First-principles data

RbCoMnCl6 (space group P1) | r2SCAN+U+rVV10 | n(Rb 4p) per atom summed over filled states 6.0 | band center ε_4p − E_VBM of occupied Rb states -9.09 eV | n(Co 3d) per atom summed over filled states 7.2 | band center ε_3d − E_VBM of occupied Co states -2.99 eV | n(Mn 3d) per atom summed over filled states 5.0 | band center ε_3d − E_VBM of occupied Mn states -3.76 eV
LiTlFeCl5 (space group C2/c) | r2SCAN+U+rVV10 | m_h* along b 3.6 m_0 | hole effective mass at 10° from [101] 5.0 m_0 | hole effective mass at 8° from [10−1] 12 m_0